| Crystal | Symmetry | System | Method | Remark | Result |
|---|---|---|---|---|---|
| tetragonal Pt2PdCu3 | #123 | Vac_Cu⁰ (next to 4 Cu, 4 Pd and 4 Pt), 54-atom host supercell | r2SCAN meta-GGA | - | average outward displacement of the defect's nearest neighbors -0.030 angstrom; displacement d_max of the most displaced host atom 0.072 angstrom |
| CdHg2Zn3S6 | P3m1 | Bi substituting for Zn (site 1 of 3), 1 in 12 | optB88-vdW | doubtful: it includes the strain energy of another functional's geometry | energy of substitution 2.6 eV |
| monoclinic La4InCl5 | #12 | Vac_La⁰ (next to 4 Cl and 2 In), pure-element reservoirs, 30-atom supercell | TM | doubtful: it includes the strain energy of another functional's geometry | formation energy 1.4 eV |
| tetragonal Cs2MgSnS4 | #121 | - | r²SCAN+rVV10 | - | V/N 29 Å3/atom |
| tetragonal Sc3PdAg2 | #123 | - | r²SCAN-L | - | calculated VBM–CBM gap 0.0 eV |
| orthorhombic In2Ga5As6Sb | #44 | Ga_As⁰ (site 4 of 6), pure-element reservoirs, 28-atom supercell | DFT (PBEsol) | - | formation energy 1.8 eV |
| orthorhombic La3IrO7 | #63 | Pt_Ir, 1 out of 4 | vdW-DF-cx | doubtful: it includes the strain energy of another functional's geometry | energy of substitution 0.6 eV |
| monoclinic Ag2HgGeSe2Te2 | #5 | Na_Ag, 1 out of 8 | evGW0@r²SCAN | - | calculated width of the largest electronic gap close to EF 0.316 eV; calculated electronic gap between occupied and empty levels 0.316 eV |
| tetragonal Hf2FeIn(110) surface | #123 | 10.7 Å thick film | HISS | doubtful: it includes the strain energy of another functional's geometry | γ_surf 1.8 J/m² |
| tetragonal FeZn(110) surface | #123 | 8.9 Å thick film | r²SCAN+rVV10 | - | workfunction 4.5 eV |
| monoclinic Sc8C5 | #12 | Vac_C⁰ (site 1 of 3), 26-atom host supercell | r²SCAN+D3(BJ)-ATM | - | mean density of states in a window of roughly ±0.4 eV centred on EF 0.634 states/eV per atom |
| orthorhombic TaNb2Mo3 | #51 | Ta_Nb⁰ (next to 4 Mo and 4 Nb), 24-atom host supercell | r2SCAN meta-GGA | - | average outward displacement of the defect's nearest neighbors 0.003 angstrom; displacement d_max of the most displaced host atom 0.010 angstrom |
| triclinic Ga5Al2As5Sb2 | #1 | As_i⁰, pure-element reservoirs, 28-atom supercell | DFT (PBEsol) | - | formation energy 2.5 eV |
| monoclinic RbNaCdO2(001) surface | #15 | 7.2 Å thick film | HSE12s | doubtful: it includes the strain energy of another functional's geometry | γ_surf 0.5 J/m² |
| monoclinic Cd3HgS3Se(010) surface | #8 | 6.3 Å thick film | DFT-LDA | - | calculated VBM–CBM gap 1.8 eV |
| TaPt9Cu2 | P4/mmm | neutral Ta-on-Cu antisite, 24-atom cell | r2SCAN meta-GGA | - | mean density of states in a window of roughly ±0.4 eV centred on EF 0.689 states/eV per atom |